Task: estimate the rev-vdW-DF2 result for the reaction CuO(cod)* → Cu(cod)* + O* on Cu(111) (cod: 1,5-cyclooctadiene) (remark: the saddle has no imaginary mode on a rigid slab).
Answer: breaking Cu-O bond distance at the TS 2.66 Å, net charge on the adsorbate at the saddle point (Bader partitioning) -0.50 e and change in forward activation energy on including zero-point energy 0.00 eV